Calculated properties

* Cr2Mn3Al [P4/mmm], +1.5% biaxial strain in the (001) plane: DFT-r2SCAN V/N 11.4 Å³/atom
* aluminum niobate (AlNbO4) [#216]: SCAN V/N 23.8 Å³/atom
* Ti3MoIr2 [Cmmm], +0.5% biaxial strain in the (001) plane: r²SCAN+SOC V/N 15.0 Å³/atom
* Al3Ga2InP6 [#25]: DFT-PBEsol V/N 21.1 Å³/atom